r2SCAN+rVV10 run on U2NiSb4 (space group #115) finished: sizes of spin moments (with spin-orbit coupling, U) = 2.15 μB
r2SCAN+U run on MgFeGeO4 (space group #74) finished: field gradient Vzz (Mg) = 0.95 ×10²¹ V/m², field gradient's asymmetry (Mg) = 0.15, quadrupole coupling size (Mg) = 4.55 MHz, highest NQR line (Mg) = 1.36 MHz, field gradient Vzz (Fe) = -17.0 ×10²¹ V/m², field gradient's asymmetry (Fe) = 0.44
r²SCAN run on LaCu6Zn6 (space group Immm) finished: bulk modulus = 108 GPa
r2SCAN+rVV10 run on Rb3AgS2 (space group #167) finished: field gradient Vzz (Rb) = 3.19 ×10²¹ V/m², field gradient's asymmetry (Rb) = 0.90, quadrupole coupling size (Rb) = 10.3 MHz, highest NQR line (Rb) = 5.80 MHz, field gradient Vzz (Ag) = -26.1 ×10²¹ V/m², field gradient's asymmetry (Ag) = 0.00
r²SCAN run on TaCrGaC (space group #186) finished: mean Bader basin volume (Ta) = 13.8 Å³, mean Bader basin volume (Cr) = 9.8 Å³, mean Bader basin volume (Ga) = 18.5 Å³, mean Bader basin volume (C) = 10.7 Å³
r2SCAN+rVV10 shifted to the HSE06 gap run on K2TlAuCl6 (space group #2) finished: calculated onset above band gap = 0.53 eV, onset of direct absorption at 10 per μm = 1.85 eV, direct absorption at 589 nm = 22 per μm, efficiency of an ideal solar cell 0.5 μm thick by direct absorption = 17.3 %
r2SCAN shifted to the HSE06 gap run on Ba3TeO6 (space group #148) finished: refractive index at 589 nm (across c) = 1.86, refractive index at 589 nm (along c) = 1.84
r²SCAN run on Y3Ni2Ga7 (space group Cmmm) finished: states at the Fermi level = 0.44 per eV per atom
r2SCAN+rVV10 run on WMo2Te4Se2 (space group #156) finished: distance to the next valence band = 0.15 eV
r²SCAN run on Mg2ZnO3 (space group #164) finished: bulk over shear modulus = 1.68, longitudinal sound speed = 8.13 km/s, transverse sound speed = 4.69 km/s, mean sound speed = 5.20 km/s, Debye temperature = 733 K, minimum lattice thermal conductivity = 2.2 W/(m K)
r2SCAN + SOC run on Na3BeAlSi2O8 (space group #18) finished: valence spin splitting = 0.00 meV, conduction spin splitting = 0.00 meV
r2SCAN+rVV10 shifted to the HSE06 gap run on C8H14O6 (space group #4) finished: onset of direct absorption at 1 per μm = 5.98 eV, calculated onset above band gap = 0.15 eV, onset of direct absorption at 10 per μm = 6.91 eV, direct absorption at 589 nm = 0.00 per μm, efficiency of an ideal solar cell 0.5 μm thick by direct absorption = 0.0 %
r²SCAN run on BaZr(AsO4)2 (space group #147) finished: electron density of states mass = 4.0 m_e, effective density of conduction states at 300 K = 2e+20 per cm³, distance to the next conduction band = 0.41 eV, hole mass = 4.9 m_e, hole density of states mass = 7.6 m_e, effective density of valence states at 300 K = 5.3e+20 per cm³
r2SCAN+U run on CoGa2TiO6 (space group #146) finished: field gradient Vzz (Co) = 9.75 ×10²¹ V/m², field gradient's asymmetry (Co) = 0.00, quadrupole coupling size (Co) = 99.1 MHz, highest NQR line (Co) = 21.2 MHz, field gradient Vzz (Ti) = 2.77 ×10²¹ V/m², field gradient's asymmetry (Ti) = 0.00
r2SCAN+rVV10 run on C9H12BrNO3S (space group #2) finished: mean Bader charge (C) = 0.13 e, mean Bader charge (H) = 0.08 e, mean Bader charge (O) = -1.28 e, mean Bader charge (N) = -1.37 e, mean Bader charge (S) = 3.17 e, mean Bader charge (Br) = -0.14 e
r²SCAN run on PdPtGe (space group P63mc) finished: energy of formation = -0.47 eV/atom